Calculated properties

amorphous In-Ga-Zn oxide (In:Ga:Zn = 1:2:1), Ga atom (bonded to 4 O at 1.82 to 1.87 Å) (the higher in coupling of 2 such), defect-free, quenched sample 3 by HSE06 on r2SCAN geometries (remark: such values missed their lab check; a learned potential made the glass) → ⁷¹Ga quadrupole coupling constant (C_Q) 7.3 MHz